DFT results

Pd5Au6Sn [Immm] by DFT-r2SCAN → interband ε2 (0.5 eV) 94, interband ε2 (0.75 eV) 47, interband ε2 (1 eV) 33, interband ε2 (1.25 eV) 24, interband ε2 (1.5 eV) 21, interband ε2 (2 eV) 15